Simulation summary

crystal & system & functional & remark & result \\
\hline
bare TiN(100) & one impact of a neutral 15 eV Ar atom, incident along the normal, aimed at a point 0.1 Å from the middle of the widest gap between the top atoms, on a line that passes 1.40 Å from N at the top and 1.58 Å from N at the top, slab at 0 K, depths below the host's highest atom, negative above it & r2SCAN molecular dynamics & one trajectory, not a mean & depth of the projectile (at 66.1 fs) -1.11 Å; depth of the projectile (at 85.8 fs) -1.74 Å; depth of the projectile (at 102.6 fs) -2.44 Å; depth of the projectile (at 116.6 fs) -3.06 Å; depth of the projectile (at 130.7 fs) -3.69 Å; depth of the projectile (at 144.7 fs) -4.31 Å \\
hydroxylated m-HfO$_2$($\bar{1}$11) slab, 2.3 OH nm⁻² terminal and 2.3 OH nm⁻² bridging, after exchanging 3.1 OH per nm² for Cl & one impact of a neutral 25 eV Ar atom, normal incidence, aimed 0.1 Å from the highest Hf atom, on a line passing 1.87 Å from O at the top and 0.10 Å from Hf 1.0 Å below the top, slab at 0 K, depth measured below the host's highest atom, negative above it & r2SCAN molecular dynamics & one trajectory, not a mean & depth of the projectile (at 36.8 fs) -0.60 Å; depth of the projectile (at 47 fs) -1.19 Å; depth of the projectile (at 56 fs) -1.80 Å; depth of the projectile (at 65 fs) -2.41 Å; depth of the projectile (at 74 fs) -3.02 Å \\
clean W(100) & one impact of a neutral 25 eV He atom, normal incidence, impact parameters 0.93 Å to top-layer W and 1.44 Å to W at depth 1.5 Å, slab at 0 K, depth measured from the topmost host atom, positive inward & r2SCAN molecular dynamics & one trajectory, not a mean & depth of the projectile (at 415.6 fs) 4.43 Å \\
Si(100)-2×1 fully covered by Br-Si-Si-Br dimers & one impact of a neutral 15 eV Ar atom, 0° incidence, aimed 0.1 Å from the midpoint of the widest opening between the uppermost atoms, line of flight 1.90 Å from a Si atom lying 1.2 Å beneath the top and 0.15 Å from another Si atom lying 2.5 Å beneath the top, T$_{slab}$ = 0 K, depths below the topmost host atom (negative above) & r2SCAN molecular dynamics & one trajectory, not a mean & depth of the projectile (at 163.8 fs) 0.82 Å; depth of the projectile (at 370.8 fs) -0.70 Å; depth of the projectile (at 577.5 fs) -2.86 Å \\
amorphous InGaZnO$_4$ (bare surface) & one impact of a neutral 25 eV H atom, normal incidence, aimed 0.1 Å from the highest In atom, on a line passing 1.69 Å from O at the top and 0.10 Å from In 1.2 Å below the top, slab at 0 K, depth measured below the host's highest atom, negative above it & r2SCAN molecular dynamics & the pseudopotentials make the closest collision's repulsion too high; one trajectory, not a mean; a learned potential made the glass & depth of the projectile (at 0.1 fs) -2.31 Å; depth of the projectile (at 1 fs) -1.68 Å; depth of the projectile (at 1.9 fs) -1.05 Å; depth of the projectile (at 2.9 fs) -0.42 Å; depth of the projectile (at 3.8 fs) 0.20 Å; depth of the projectile (at 4.4 fs) 0.37 Å \\
α-quartz SiO$_2$(0001) with 9.7 geminal silanols per nm², after adding 5.6 HCl per nm² & one impact of a neutral 25 eV Ar atom, incident along the normal, on a line that passes 1.41 Å from Cl 2.6 Å above the top and 1.92 Å from H 2.7 Å above the top, slab at 0 K, depths below the host's highest atom, negative above it & r2SCAN molecular dynamics & one trajectory, not a mean & depth of the projectile (at 34 fs) -2.83 Å; depth of the projectile (at 41.3 fs) -2.28 Å; depth of the projectile (at 86.8 fs) -0.31 Å; depth of the projectile (at 234.8 fs) -1.78 Å; depth of the projectile (at 341.4 fs) -3.65 Å; depth of the projectile (at 467.9 fs) -6.36 Å \\
OH/NH-terminated β-Si$_3$N$_4$(0001) (6.0 and 6.0 nm⁻², respectively) & one impact of a neutral 25 eV Ar atom, impact along the surface normal, b = 1.51 Å relative to H 1.1 Å above the top and b = 0.44 Å relative to H 0.5 Å above the top, slab at 0 K, depths from the host's highest atom, sign negative above it & r2SCAN molecular dynamics & one trajectory, not a mean & depth of the projectile (at 39.9 fs) -0.54 Å; depth of the projectile (at 59.6 fs) -0.07 Å; depth of the projectile (at 94 fs) -0.70 Å; depth of the projectile (at 122.6 fs) -1.75 Å; depth of the projectile (at 149.9 fs) -2.93 Å; depth of the projectile (at 177.1 fs) -4.15 Å \\
GaN(0001), with three Cl for every four top Ga atoms & one impact of a neutral 5 eV H atom, incident along the normal, aimed at a point 0.1 Å from the highest Ga atom, on a line that passes 1.78 Å from Cl 1.8 Å above the top and 1.85 Å from Cl 1.8 Å above the top, slab at 0 K, depths below the host's highest atom, negative above it & r2SCAN molecular dynamics & one trajectory, not a mean & depth of the projectile (at 11.8 fs) -1.05 Å; depth of the projectile (at 14.4 fs) -1.64 Å; depth of the projectile (at 18.7 fs) -2.79 Å; depth of the projectile (at 20.9 fs) -3.36 Å; depth of the projectile (at 23 fs) -3.94 Å; depth of the projectile (at 27.2 fs) -5.10 Å \\